Simulation summary

Q: What does ωB97M-V//r²SCAN+rVV10 give for the reaction Al(acnac)2* + F* → Al vacancy + AlF(acnac)2(g) (acnac = 4-iminopent-2-en-2-olate) at a top Al atom (originally bonded to 5 F) on α-AlF3(01-12), five-coordinated site (periodic surface cell, 1.92 nm² in area) (remark: not checked against measurements; a state may be metastable)?
A: The E_des(etch product) is 5.42 eV.

Task: estimate the ωB97M-V//r²SCAN+rVV10 result for the reaction Hf(CH3)3* + F* → Hf vacancy + HfF(CH3)3(g) at a top Hf atom (originally bonded to 6 F) on HfF4(-111) (periodic surface cell, 1.78 nm² in area) (remark: not checked against measurements).
Answer: E_des(etch product) 2.15 eV

Task: estimate the r²SCAN+rVV10 result for the reaction MgCl2(THF)* + 2 H* (on O) → Mg vacancy holding 2 H + MgCl2(THF)(g) at a top Mg atom (originally bonded to 5 O) on bare MgO(100) (1.41 nm² cell) (remark: not checked against measurements; a state may be metastable).
Answer: E_des(etch product) 3.27 eV